{"formula": "hexagonal lithium barium arsenide LiBaAs", "sg": "P-6m2", "xc": "r²SCAN", "formation energy [eV per atom]": -1.13}
{"formula": "tetragonal intermetallic NbAuAl", "sg": "I4mm", "xc": "PET-OMAD-S (machine-learned potential)", "formation energy [eV per atom]": -0.31}
{"formula": "tetragonal intermetallic Nb3Pd2", "sg": "I4/mmm", "xc": "r²SCAN-L", "remark": "doubtful: it includes the strain energy of another functional's geometry", "formation energy [eV per atom]": -0.22}
{"formula": "rhombohedral cadmium metasilicate", "sg": "R-3", "experiment": "CdSiO3 (phase not stated): formation enthalpy = -1189 kJ/mol (298 K)", "xc": "r²SCAN-L", "formation energy [eV per atom]": -2.11}
{"formula": "Si6C3SnGe2", "sg": "Fmm2", "xc": "PET-MAD-S 1.6 (machine-learned potential)", "formation energy [eV per atom]": 0.38}
{"formula": "rhombohedral cadmium zinc telluride CdZnTe2", "sg": "R3m", "xc": "vdW-DF2", "formation energy [eV per atom]": -0.45}
{"formula": "monoclinic W4SeS3Te4", "sg": "Cm", "xc": "HSE06+D3(BJ)", "formation energy [eV per atom]": -0.49}
{"formula": "Rb2FCl", "sg": "R-3m", "xc": "r²SCAN", "formation energy [eV per atom]": -2.52}
{"formula": "Ga7P2As4Sb", "sg": "R3m", "xc": "r²SCAN+D3(BJ)", "formation energy [eV per atom]": -0.40}
{"formula": "tetragonal copper hafnium arsenide CuHf2As3", "sg": "P-4m2", "xc": "N12", "formation energy [eV per atom]": -0.71}
{"formula": "Al5PSb4", "sg": "I-4", "xc": "LAK", "formation energy [eV per atom]": -0.32}
{"formula": "LaScN2", "sg": "Cmmm", "xc": "HSE06", "formation energy [eV per atom]": -1.47}
{"formula": "orthorhombic Y2InSbO7", "sg": "Ama2", "xc": "PBEsol", "formation energy [eV per atom]": -2.56}
{"formula": "tetragonal intermetallic W2MnCo3Ga2", "sg": "I4mm", "xc": "PBEsol", "formation energy [eV per atom]": -0.13}
{"formula": "monoclinic intermetallic ScHf2Zr2", "sg": "C2/m", "xc": "HSE06", "formation energy [eV per atom]": 0.09}
{"formula": "rhombohedral In3B2NP4", "sg": "R3m", "xc": "PBEsol+D3(BJ)", "remark": "doubtful: it includes the strain energy of another functional's geometry", "formation energy [eV per atom]": 0.14}
{"formula": "trigonal ytterbium indium antimonide YbIn2Sb2", "sg": "P-3m1", "xc": "MACE-MPA-0 (machine-learned potential)", "formation energy [eV per atom]": -0.32}
{"formula": "Cs3RbNi2O4", "sg": "Amm2", "xc": "HSE06", "formation energy [eV per atom]": -1.27}
{"formula": "SrRhAl6", "sg": "P4/mmm", "xc": "HSE06", "remark": "doubtful: it includes the strain energy of another functional's geometry", "formation energy [eV per atom]": -0.50}
{"formula": "tetragonal ruthenium zinc aluminum germanide Ru4Zn2AlGe", "sg": "P4/mmm", "xc": "r²SCAN", "formation energy [eV per atom]": -0.23}
{"formula": "monoclinic La6Ge2SeS3", "sg": "C2", "xc": "LDA", "remark": "doubtful: it includes the strain energy of another functional's geometry", "formation energy [eV per atom]": -1.78}
{"formula": "monoclinic SnGe2Te6", "sg": "C2/c", "xc": "PBEsol", "formation energy [eV per atom]": 0.04}
{"formula": "rhombohedral intermetallic Sc2IrNi3", "sg": "R-3m", "xc": "TM", "remark": "doubtful: it includes the strain energy of another functional's geometry", "formation energy [eV per atom]": -0.57}
{"formula": "BaAgSn", "sg": "P63/mmc", "xc": "PBEsol", "formation energy [eV per atom]": -0.48}